| Crystal | Symmetry | Method | Remark | Result |
|---|---|---|---|---|
| GaSc | Pnma, orthorhombic | r2SCAN | - | density 4.801 g/cm³; mean distance to the nearest neighbour 2.689 Å; lattice constant a 7.436 Å; lattice constant b 3.896 Å; lattice constant c 5.476 Å; mean distance from the Ga site to its 2 nearest neighbours 2.524 Å |
| Mg3AlB8 | P6/mmm | r2SCAN | - | energy of formation -0.19 eV/atom |
| IrO4W | I4_1md, tetragonal | AM05 | - | calculated band gap 0.00 eV |
| Ag7Ni3 | C2/m, monoclinic | LDA | doubtful: it includes the strain energy of another functional's geometry | energy of formation 0.25 eV/atom |
| ordered Ta0.75Nb0.25N | Imm2, orthorhombic | PET-OMat-S (machine-learned potential) | - | energy of formation -1.19 eV/atom |
| Ge2Sn2S3Se | R-3m | PET-OMAD-S (machine-learned potential) | - | elastic constant C44 52.11 GPa; Poisson's ratio (Hill average) 0.289; longitudinal speed of sound in a polycrystal 4.389 km/s; transverse speed of sound in a polycrystal 2.390 km/s; elastic Debye temperature 284.1 K |
| HfIr6Sn | P4/mmm, tetragonal | PBEsol | - | volume 15.2 Å³/atom |
| CaFe4Ge4La | P4/mmm, tetragonal | MACE-MPA-0 (machine-learned potential) | doubtful: it relaxed to a cell whose proportions differ from the given one's by over 8% | volume 17.1 Å³/atom |
| LaY2RhPd2Si3 | Amm2 | PBEsol | - | calculated band gap 0.00 eV |
| AlRbS2 | Immm, orthorhombic | r2SCAN | - | volume 28.9 Å³/atom |
| AsAu2Cs4P | Amm2, orthorhombic | PBEsol | - | volume 34.4 Å³/atom |
| Sr2CdZnO2S2 | P3m1 | HSEsol | - | elastic constant C13 49.16 GPa; elastic constant C33 94.40 GPa; elastic constant C44 32.67 GPa; Poisson's ratio (Hill average) 0.306; longitudinal speed of sound in a polycrystal 4.868 km/s; transverse speed of sound in a polycrystal 2.572 km/s |